DFT results

Q: What does r²SCAN give for Zr2PbSrO6 (I-42m)?
A: The formation energy is -3.14 eV/atom.

Q: What does PBE+U give for K2VO3F (Pnma)?
A: The formation energy is -2.56 eV/atom.